First-principles data

Task: estimate the PBEsol on r²SCAN geometries result for Be dissolved in hexagonal zirconium diboride (ZrB₂) (P6/mmm) (rich limits set by the pure elements or spontaneous vacancies, ignoring other compounds) (remark: the same calculation in r2SCAN missed its lab check; may not be converged with the cell's size; this route is in doubt).
Answer: Q (V_Zr mechanism, equilibrium, Zr-rich, from the most stable site) 15.39 eV and equilibrium activation energy Q for diffusion via Zr vacancies in the B-rich limit, measured from its lowest-energy site 7.28 eV

Task: estimate the optB86b-vdW on r²SCAN geometries result for dissolved Os in ZrN (Fm-3m) (rich limits set by the pure elements or spontaneous vacancies, ignoring other compounds) (remark: the same calculation in r2SCAN missed its lab check; this route is in doubt).
Answer: Q (V_Zr mechanism, equilibrium, Zr-rich, from the most stable site) 6.54 eV and equilibrium activation energy Q for diffusion via Zr vacancies in the N-rich limit, measured from its lowest-energy site 2.71 eV